DFT results

The reaction O-[C4H12NSi]* + Ru(EtCp)(NC4H4) → O-Ru(NC4H4)* + [C4H12NSi]EtCp (Ru(EtCp)(NC4H4) = (ethylcyclopentadienyl)(pyrrolyl)ruthenium) at a full inhibitor layer of bis(dimethylamino)dimethylsilane (bound by SiMe2(NMe2)2 + H* → SiC4H12N* + C2H7N; 0.7 per nm²) on amorphous SiO₂ with a methylated surface, used as a model of SiOCH, having 2.8 Si-CH₃ and 1.4 OH per square nanometer (1.45 nm² surface unit cell) was studied in r²SCAN+rVV10 (remark: not checked against measurements; one patch of a glass that a learned potential made; the slab may have a lower form), where its reaction energy (from the separated reactants to the adsorbed products) equals 2.73 eV and its reaction energy (from the separated reactants to the separated products) equals 3.82 eV.

the reaction Ti(N(CH3)2)2Cl2* → Ti(N(CH3)2)2Cl* + Cl* on N/Ti-terminated TiN(100) was studied in RPBE//rev-vdW-DF2 (remark: this method puts whole depositions too far uphill), where its reaction energy (each species adsorbed separately) equals 0.57 eV.

Within RPBE//rev-vdW-DF2, surface decomposition of AlHI₂* to AlHI* + I* on the Al termination of θ-CuAl₂(001) (remark: this method puts whole depositions too far uphill) is found to have a reaction energy (each species adsorbed separately) of 0.08 eV.

the dissociation of adsorbed CCHCHCHC(C)CHC into adsorbed CCHC(C)CHCHCC and H on O-precovered Ru(0001) (3.9 O atoms per nm²) (1.02 nm² surface supercell) was studied in r²SCAN+rVV10//rev-vdW-DF2 (remark: not checked against measurements; the layer rearranges into a higher form than its reference, and a lower one may exist), where its reaction energy (each species adsorbed separately) equals 0.95 eV.

the reaction cyclo[C(CH3)CH2CH2CHCH]* → MeCpH* + H* on Rh(111) (MeCpH: 1-methylcyclopentadiene) was studied in optB88-vdW//rev-vdW-DF2 (remark: not checked against measurements), where its reaction energy (each species adsorbed separately) equals -0.36 eV.

Within RPBE//rev-vdW-DF2, the reaction CH2NH* → CH2* + NH* on Si-terminated Mo5Si3(110) (remark: not checked against measurements) is found to have a reaction energy (each species adsorbed separately) of -0.55 eV.

Within RPBE//rev-vdW-DF2, the elementary step BHI* + * → BI* + H* on Mo(321) (remark: not checked against measurements) is found to have a reaction energy (each species adsorbed separately) of -0.29 eV.

Within ωB97M-V//r²SCAN+rVV10, the etch step *Ti + *OH + HF(g) + H2O(g) → *Ti-F + H2O(g) + H2O(g) (HF turning OH into H2O, with H2O as the proton's relay) on hydroxylated anatase TiO₂(001) with 4.7 terminal OH/nm² (surface unit cell of 1.28 nm²) (remark: not checked against measurements; other bonds change too) is found to have a reaction energy (from the separated reactants to the separated products) of -0.43 eV, a reaction energy (from the separated reactants to the adsorbed products, before desorption) of -1.26 eV and a desorption energy of both gaseous products of 0.83 eV.

Within optB88-vdW//rev-vdW-DF2, the reaction Al(acac)(CH3)* → Al(acac)* + CH3* on Co(0001) (acac: acetylacetonate) (remark: this method puts whole depositions too far uphill) is found to have a reaction energy (each species adsorbed separately) of 0.05 eV.

The reaction 2 Sb (top layer) → Sb2(g) + a dimer vacancy (desorption of a group V dimer) at the two atoms of one dimer (bare Sb and bare Sb) on clean Ge(001)-(2×1) with a top layer of Sb (surface cell area 2.56 nm²) was studied in RPBE//r²SCAN+rVV10 (remark: not checked against measurements; for the first to leave a perfect terrace), where its reaction energy (to the separated products) equals 3.15 eV.

the decomposition of chemisorbed or physisorbed Al(CH₃)₂F to surface-bound Al(CH₃)₂ and F on Al/Ni-terminated NiAl(110) was studied in rev-vdW-DF2 (remark: this method puts whole depositions too far uphill), where its reaction energy (each species adsorbed separately) equals 0.59 eV.

Within r²SCAN+rVV10//rev-vdW-DF2, the reaction TaH* → Ta* + H* on N-terminated ε-TaN(10-11) (remark: this method puts whole depositions too far uphill) is found to have a reaction energy (each species adsorbed separately) of 0.21 eV.

The reaction ethanedithiol → S* + C2H4* + S* + H* + H* (in which further bonds part too; ethanedithiol = 1,2-ethanedithiol) on bare W(110) (1.13 nm² cell) was studied in rev-vdW-DF2//r²SCAN+rVV10 (remark: not checked against measurements; other bonds change too), where its reaction energy (from the separated reactants to the adsorbed products, with the surface annealed) equals -8.65 eV.

the reaction cyclo[CCHCHCHCHCH]* → CHCHCHCHCHC* on Si-terminated C49-TiSi2(021) (axes a < c < b) was studied in RPBE//rev-vdW-DF2 (remark: not checked against measurements), where its reaction energy (each species adsorbed separately) equals 0.85 eV.

The etch step *TiF + *F → TiF2(g) (the Ti is an adatom, and takes F from the terrace) on Ti(0001) at a terrace loading of 0.8 F/nm² (surface unit cell of 1.19 nm²) was studied in RPBE//r²SCAN+rVV10 (remark: not checked against measurements; its electronic state is in doubt; r2SCAN+rVV10's magnetism here may be an artefact), where its reaction energy (to the adsorbed products, before desorption) equals 0.53 eV and its reaction energy (to the adsorbed product in its lowest form found) equals 0.01 eV.

Within r²SCAN+rVV10//rev-vdW-DF2, the reaction CH3CH2C(O)CHCCC* → CH3CHC(O)CHCCC* + H* on Ir(211) (remark: not checked against measurements) is found to have a reaction energy (each species adsorbed separately) of -0.65 eV.

The reaction Ge-H* + PH3 → Ge-PH2* + H2 on H/Si₀.₅Ge₀.₅(100)-(2×1) (two H per dimer, one on each atom) (1.22 nm² surface unit cell) was studied in HSE06-D3(BJ)//r²SCAN+rVV10 (remark: not checked against measurements; one random arrangement of the alloy), where its reaction energy (from the separated reactants to the adsorbed products) equals -0.44 eV, its reaction energy (from the separated reactants to the separated products) equals -0.39 eV and its desorption energy of the gaseous product equals 0.06 eV.

Within optB88-vdW//rev-vdW-DF2, the reaction SiClN(CH₃)₂* → N(CH₃)₂* + SiCl* on Si-terminated PtSi(011) (axes b < a < c) (remark: not checked against measurements) is found to have a reaction energy (each species adsorbed separately) of -0.03 eV.

The reaction Mo(MeCp)(CO)2(NO) → Mo(MeCp)(CO)2* + NO* (Mo(MeCp)(CO)2(NO) = dicarbonyl(methylcyclopentadienyl)(nitrosyl)molybdenum) on bare Pt(111) surface (1.07 nm² surface unit cell) was studied in RPBE//r²SCAN+rVV10 (remark: not checked against measurements; its electronic state is in doubt), where its reaction energy (from the separated reactants to the adsorbed products) equals -0.84 eV.

Within RPBE//rev-vdW-DF2, the reaction Si2H6* → 2 SiH3* on Mo/Si-terminated tetragonal MoSi2(110) (remark: not checked against measurements; an adsorbate has partly split) is found to have a reaction energy (each species adsorbed separately) of 0.01 eV.

Within rev-vdW-DF2//r²SCAN+rVV10, the reaction Cl* + B2H6 → H* + B2H5Cl on Si(100)-(2×1), with one Cl on each dimer atom (1.18 nm² cell) (remark: not checked against measurements) is found to have a reaction energy (from the separated reactants to the adsorbed products) of 0.01 eV, a reaction energy (from the separated reactants to the separated products) of 0.26 eV and a desorption energy of the gaseous product of 0.25 eV.

Within r²SCAN+rVV10//rev-vdW-DF2, the decomposition of chemisorbed or physisorbed AlH₂I to surface-bound AlHI and H on Al/Sc-terminated Al₃Sc(111) (remark: this method puts whole depositions too far uphill) is found to have a reaction energy (each species adsorbed separately) of -0.45 eV.

Within rev-vdW-DF2, the surface reaction CH₃CH(CH₃)NC(CH₃)NC(CH₂)CH₂(ads) + O(ads) → CH₃C(CH₃)NC(CH₃)NC(CH₂)CH₂(ads) + OH(ads) on Cu(111) (remark: not checked against measurements) is found to have a reaction energy (each species adsorbed separately) of 0.14 eV.

Within HSE06-D3(BJ)//r²SCAN+rVV10, the reaction O-H* + HfCp(NMe2)3 → O-Hf(C5H5)(NMe2)2* + HNMe2 (HfCp(NMe2)3 = (cyclopentadienyl)tris(dimethylamido)hafnium) at a full inhibitor layer of aniline (bound by aniline + OH* → C6H6N* + H2O; 4.2 per nm²) on amorphous HfO₂ surface bearing 6.7 OH groups per nm² (1.19 nm² surface unit cell) (remark: not checked against measurements; a spectator ligand has slipped on or left its metal; a surface atom is drawn up, over an unknown barrier; one patch of a glass that a learned potential made) is found to have a reaction energy (from the separated reactants to the adsorbed products) of 1.01 eV.

Within rev-vdW-DF2, the reaction W((CH3)3CN)2* → W(CH3C(CH2)(CH3)N)((CH3)3CN)* + H* on Si-terminated tetragonal WSi2(112) (remark: this method puts whole depositions too far uphill) is found to have a reaction energy (each species adsorbed separately) of -0.76 eV.